Calculated properties

Calculations on ZnCdCu4O6 (space group Pmm2, orthorhombic) with PBEsol (remark: doubtful) yield a lattice parameter a of 3.922 Å and a lattice parameter c of 3.415 Å. Calculations on Cd3PbSn2Se4Te2 (space group C2) with PET-OMat-S (machine-learned potential) yield a frequency of the highest optical mode at Γ in the computed cell of 139.8 cm^-1. With SCAN+rVV10, we obtain for ZrGeC2 (space group P3m1, trigonal) a heat of formation of 0.16 eV/atom. Calculations on CsTlGeCl5Br (space group Imm2) with rSCAN (remark: doubtful) yield a hole effective mass mh* harmonically averaged over directions of 1.382 m_0. With PET-OMAD-S (machine-learned potential), we obtain for CaMgSi (space group P63mc, hexagonal) a stiffness matrix element C44 of 46.49 GPa, a Poisson's ratio (Hill) of 0.176, a polycrystalline longitudinal sound velocity of 6.530 km/s, a polycrystalline shear wave velocity of 4.095 km/s and a ΘD (elastic) of 477.7 K. With HSE06, we obtain for RuNiZnGa (space group F-43m, cubic) (remark: without LO-TO splitting) a highest-frequency Γ mode without LO–TO splitting of 235 cm^-1. With PET-OMat-S (machine-learned potential), we obtain for SrBa3S4 (space group P4/mmm, tetragonal) a heat of formation of -2.09 eV/atom. Calculations on HfV3P2 (space group I4mm, tetragonal) with AM05 yield a heat of formation of -0.92 eV/atom. With LDA, we obtain for Ba3Al2WO9 (space group P-3m1, trigonal) (remark: doubtful) an effective mass of electrons of 1.26 m_0. Calculations on Cs4Cd2SnSi (space group Amm2, orthorhombic) (constrained to the Cs4Zn2SnSi lattice) with HSE06 yield a theoretical band gap of 0.68 eV. With PBEsol, we obtain for TiIrZnAl (space group F-43m, cubic) (-2% [111] uniaxial strain) a cell volume per atom of 14.0 Å³ per atom. Calculations on Rb2HgSe2 (space group I4/mmm, tetragonal) with PBEsol (remark: without LO-TO splitting) yield a highest-frequency Γ mode without LO–TO splitting of 259 cm^-1. With PET-OMat-S (machine-learned potential), we obtain for BaSrAu2 (space group P4/mmm, tetragonal) a bulk modulus of 33 GPa. With r²SCAN+rVV10, we obtain for LaScPd2Ga2 (space group P-3m1, trigonal) a DOS near EF (about ±0.2 eV) of 0.650 states/eV per atom. With PET-OMat-S (machine-learned potential), we obtain for Y4Pd3PtBi4 (space group P-43m, cubic) a polycrystalline shear modulus in the Voigt-Reuss-Hill approximation of 39.63 GPa, an isotropic Young's modulus in the Voigt–Reuss–Hill (VRH) scheme of 101.3 GPa, a stiffness matrix element C11 of 123.0 GPa, a stiffness matrix element C12 of 52.88 GPa, a stiffness matrix element C44 of 43.02 GPa and a Poisson's ratio (Hill) of 0.279. With HSE06, we obtain for Co3Si (space group Pm-3m, cubic) a heat of formation of -0.33 eV/atom. With HISS, we obtain for Ag2In2SSe3 (space group C2, monoclinic) a theoretical band gap of 1.58 eV. With HSE06, we obtain for GaAlB2N4 (space group R3m, rhombohedral) (-1% (0001) biaxial strain) a theoretical smallest direct gap of 4.980 eV. With r²SCAN+D3(BJ)+SOC, we obtain for Mg7In (space group Fm-3m, cubic) a DOS near EF (about ±0.2 eV) of 0.391 states/eV per atom. With r²SCAN+SOC, we obtain for PtGeS (space group P213, cubic) a heat of formation of -0.66 eV/atom. With HSE06, we obtain for BeZnSe2 (space group Pmc21, orthorhombic) a lattice parameter a of 3.806 Å, a lattice parameter b of 6.660 Å, a lattice parameter c of 6.296 Å, a mass density of 4.836 g/cm³ and a mean nearest-neighbour (NN) spacing of 2.291 Å. With BEEF-vdW, we obtain for BiScO2S (space group P4mm, tetragonal) a theoretical band gap of 1.86 eV. With r²SCAN, we obtain for Ti4CrC4 (space group I4/m, tetragonal) a mass density of 4.889 g/cm³, a mean nearest-neighbour (NN) spacing of 2.058 Å, a lattice parameter a of 6.770 Å, a lattice parameter c of 4.320 Å and an average Cr-site bond length (4 nearest neighbors) of 2.123 Å. With PET-MAD-S 1.6 (machine-learned potential), we obtain for CdInAlO4 (space group Imma, orthorhombic) a lowest zone-center optical phonon frequency (negative if imaginary) of 110.4 cm^-1, an average lattice thermal conductivity at room temperature of 11.63 W/m·K and an orientation-averaged phonon thermal conductivity at room temperature for isotopically pure material of 11.79 W/m·K.